{"compound": "AgCsBr2Cl", "space_group": "I4/mmm", "system": "neutral silver vacancy (next to 4 Br and 2 Cl), 30-atom supercell", "method": "PBEsol", "mean radial displacement of the defect's first coordination shell (positive outward) [Å]": 0.184, "maximum host-atom displacement [Å]": 0.509}
{"compound": "InNa3Cl6", "space_group": "P-31c", "system": "neutral sodium vacancy (site 2 of 2), 40-atom supercell", "method": "r2SCAN", "remark": "doubtful: a label or description may not fit the structure that was computed", "mean radial displacement of the defect's first coordination shell (positive outward) [Å]": 0.013}
{"compound": "Al2Nb2Ti3C3", "space_group": "R-3m", "system": "neutral aluminum vacancy, 40-atom supercell", "method": "r2SCAN", "mean radial displacement of the defect's first coordination shell (positive outward) [Å]": -0.001, "maximum host-atom displacement [Å]": 0.077}
{"compound": "Zn2Ni6Ge", "space_group": "P-62m", "system": "neutral germanium on the nickel site (12-fold site), 27-atom supercell", "method": "r2SCAN", "mean radial displacement of the defect's first coordination shell (positive outward) [Å]": 0.010, "maximum host-atom displacement [Å]": 0.189}
{"compound": "Bi2TiZr6", "space_group": "P31m", "system": "neutral zirconium on the bismuth site, 27-atom supercell", "method": "r2SCAN", "mean radial displacement of the defect's first coordination shell (positive outward) [Å]": -0.049, "maximum host-atom displacement [Å]": 0.196}
{"compound": "Ni8HfY3", "space_group": "R3m", "system": "neutral yttrium vacancy (next to 3 Hf, 12 Ni and 1 Y), 36-atom supercell", "method": "r2SCAN", "mean radial displacement of the defect's first coordination shell (positive outward) [Å]": -0.137, "maximum host-atom displacement [Å]": 0.785}
{"compound": "NiCo8Fe2Mn", "space_group": "Cmm2", "system": "neutral cobalt vacancy (next to 8 Co, 2 Fe and 2 Mn), 36-atom supercell", "method": "r2SCAN", "mean radial displacement of the defect's first coordination shell (positive outward) [Å]": -0.022, "maximum host-atom displacement [Å]": 0.060}
{"compound": "Ba2Pd6AuB", "space_group": "R-3m", "system": "neutral B vacancy, 40-atom cell", "method": "r2SCAN", "mean radial displacement of the defect's first coordination shell (positive outward) [Å]": -0.064, "maximum host-atom displacement [Å]": 0.093}
{"compound": "Pt3S4Te2", "space_group": "C2/m", "system": "neutral tellurium vacancy, 27-atom supercell", "method": "r²SCAN+D3(BJ)", "mean radial displacement of the defect's first coordination shell (positive outward) [Å]": 0.038, "maximum host-atom displacement [Å]": 0.172}
{"compound": "Sr2CuZn2Sb3", "space_group": "P63/mmc", "system": "neutral Zn-on-Cu antisite, 48-atom cell", "method": "r2SCAN", "mean radial displacement of the defect's first coordination shell (positive outward) [Å]": 0.032, "maximum host-atom displacement [Å]": 0.074}
{"compound": "SRO (SrRuO3)", "space_group": "R-3c", "system": "neutral ruthenium vacancy, 30-atom supercell", "method": "r2SCAN", "mean radial displacement of the defect's first coordination shell (positive outward) [Å]": 0.128, "maximum host-atom displacement [Å]": 0.249}
{"compound": "WTi2VC4", "space_group": "R-3m", "system": "neutral C vacancy (next to 3 Ti and 3 V), 32-atom cell", "method": "r2SCAN", "mean radial displacement of the defect's first coordination shell (positive outward) [Å]": 0.092, "maximum host-atom displacement [Å]": 0.108}